DFT results

Calculations on one Br atom captured by the Ti monovacancy in TiSi2 (Fddd) (4 Ti and 10 Si neighbouring Br, after migration of one Si from its own sublattice to that of Ti) with r2SCAN meta-GGA yield a shortest Br-Ti distance of 2.53 Å, a shortest Br-Si distance of 2.77 Å and a distance of Br from the nearest ideal Si site (a vacated one) of 0.02 Å.